Simulation summary

LaCoGe3 (100) (I4mm), spin polarization neglected / r2SCAN / work function Φ 3.96 eV
La10C2O3N5 (102) (C2/m) / r²SCAN+rVV10 / work function Φ 1.73 eV